DyZn₅Al₃ (space group I4/mmm, tetragonal) was studied in DFT-r2SCAN, where its average Bader charge of Dy equals 1.38 e, its average Bader charge of Zn equals -0.51 e and its average Bader charge of Al equals 0.39 e.
Pd2Ag2Al (space group I4/mmm) was studied in DFT-r2SCAN, where its mean Bader atomic volume of palladium equals 19.1 Å^3, its mean Bader atomic volume of silver equals 16.9 Å^3 and its mean Bader atomic volume of aluminum equals 5.6 Å^3.
Within r2SCAN+U, FeHfF₆ (space group P1̄, triclinic) is found to have a calculated energy gap of 3.5 eV.
Within DFT-r2SCAN, Sc₄HfRh₅ (space group P4/mmm, tetragonal) is found to have a DOS at the Fermi level (SOC included) of 0.50 per eV per atom and a cohesive energy with SOC of 5.88 eV/atom.
C₃₀H₂₈Cu₂N₆O₁₂ (space group P1̄, triclinic) was studied in r2SCAN+rVV10, where its electron effective mass me* at 24° to [11̄0] equals 45 m_0.
Sr₂IrInN (space group P4/mmm, tetragonal) was studied in DFT-r2SCAN, where its electronic DOS at the Fermi energy equals 0.59 per eV per atom.
Within DFT-r2SCAN, SrNiGaGe₂ (space group I4̄m2, tetragonal) is found to have a CIELAB lightness L* of 78, a CIE a* of 0.00, a CIE 1976 b* coordinate of 11 and a chroma in the CIE L*a*b* colour space of 11.
Within DFT-r2SCAN, SrNi₂In (space group Pmma, orthorhombic) is found to have a bulk modulus B0 of 58 GPa.
CaZn₄Ga₃ (space group P4/mmm, tetragonal) was studied in DFT-r2SCAN, where its 3d-projected local density of states at the Fermi level per eV per calcium atom equals 0.32, its 3d-projected local density of states at the Fermi level per eV per zinc atom equals 0.013, its 4s-projected local density of states at the Fermi level per eV per gallium atom equals 0.036 and its 4p-projected local density of states at the Fermi level per eV per gallium atom equals 0.47.
Hf3Pt12Cu (space group P4/mmm) was studied in DFT-r2SCAN, where its ρλ along the worst axis equals 57.9 ×10⁻¹⁶ Ω m².
When MoF5 (C2/m) is measured, the density is 3.5 g/cm³ (monoclinic, 298 K). Within r2SCAN+U+rVV10, molybdenum pentafluoride (MoF₅) (space group C2/m, monoclinic) is found to have a modulus of rigidity of 13.8 GPa, a Young's modulus E of 33.0 GPa, a Poisson's ratio ν of 0.19, a density of 3.96 g/cm³, a bulk modulus B of 17.0 GPa and a universal anisotropy index A^U of 0.62.
Rb2LuScS4 (space group P-3m1) was studied in r2SCAN+rVV10, where its E above hull equals 4 meV/atom, its energy of cohesion equals 4.92 eV/atom and its density equals 4.34 g/cm³.
Ba₂AgAu₃Al₄ (space group P4̄m2, tetragonal) was studied in DFT-r2SCAN, where its mean Bader atomic volume of barium equals 25.4 Å^3, its mean Bader atomic volume of silver equals 25.8 Å^3, its mean Bader atomic volume of gold equals 34.4 Å^3 and its mean Bader atomic volume of aluminum equals 12.1 Å^3.
GeAsS (space group Pnna, orthorhombic) was studied in r2SCAN+rVV10, where its dE_g/dP equals -60.4 meV/GPa, its calculated change in band gap per unit volumetric strain equals 1.37 eV, its calculated direct-gap volume deformation potential aV equals 2.13 eV and its bulk modulus B equals 22.6 GPa.
Within DFT-r2SCAN, YFe₂P₂ (space group I4/mmm, tetragonal) is found to have an electronic DOS at the Fermi energy of 0.36 per eV per atom.
ZnCrAs2O7 (space group P21/c) was studied in r2SCAN+U, where its maximum integrated spin magnetization within an atomic sphere equals 3.08 μ_B, its average spin splitting within 1 eV below the valence band maximum equals 0.003 eV, its average spin splitting in the lowest 1 eV of unoccupied states equals 0.029 eV and its ΔE (lowest non-altermagnetic order minus lowest altermagnetic order) equals -0.1 meV per magnetic atom.
Within r2SCAN+rVV10, La₃IrBr₃ (space group I4₁32, cubic) (remark: metallic, and in good metals electrons carry most of the heat) is found to have a bulk modulus divided by modulus of rigidity of 4.02, a vl of 2.62 km/s, a sound velocity vT (shear mode) of 1.13 km/s, a Debye-averaged speed of sound of 1.28 km/s, a Debye temperature of 120 K and a minimum phonon thermal conductivity of 0.27 W m⁻¹ K⁻¹.
Ba₂CaAg₃Sb₄ (space group P4̄m2, tetragonal) was studied in r2SCAN+rVV10, where its main component Vzz of the EFG tensor at Ba equals 3.56 ×10²¹ V/m², its EFG asymmetry parameter η at the Ba site equals 0.34, its Ba quadrupolar coupling magnitude equals 20.3 MHz, its highest zero-field quadrupole resonance frequency of the Ba nuclei equals 10.3 MHz, its main component Vzz of the EFG tensor at Ca equals -0.49 ×10²¹ V/m² and its EFG asymmetry parameter η at the Ca site equals 0.00.
Rh8Pt (space group I4/mmm) was studied in DFT-r2SCAN, where its ε2^inter(3 eV) equals 16 and its ε2^inter(5 eV) equals 4.0.
Within r2SCAN+rVV10 shifted to the HSE06 gap, SrAs (space group Pbca) is found to have a static index of refraction (electronic only) of 2.89, an electronic dielectric constant of 8.36, a refractive index at a wavelength of 589 nm of 3.73, a Δn(λ → ∞) of 0.379, a birefringence Δn at 589 nm of 1.071 and an optical absorption edge at 1 μm⁻¹ (direct transitions only) of 1.41 eV.
Sr₃Sn₂O₇ (space group I4/mmm, tetragonal) was studied in DFT-r2SCAN, where its valence-band hole effective mass within the ab plane equals 3.0 m_0 and its effective hole mass along the crystallographic c axis equals 1.1 m_0.
Within DFT-r2SCAN, Zr₉Zn₄O₃ (space group P6₃/mmc, hexagonal) is found to have a minimum Zr–O interatomic distance of 2.23 Å and a nearest-neighbour spacing d(Zn–Zn) of 2.64 Å.
LaNiRhGaP (space group P4/nmm) was studied in DFT-r2SCAN, where its reflectivity at 450 nm equals 45 %, its reflectivity at 550 nm equals 49 %, its reflectivity at 633 nm equals 52 % and its reflectivity at 650 nm equals 53 %.
Within r2SCAN+rVV10, ordered GaSb₀.₂₅As₀.₇₅ (space group P4̄3m, cubic) is found to have an energy separation between the two highest valence bands of 0.00 eV.